DFT results

Hf2BiCsO6 (Pmm2, No. 25) by HSE06 → theoretical bandgap 4.82 eV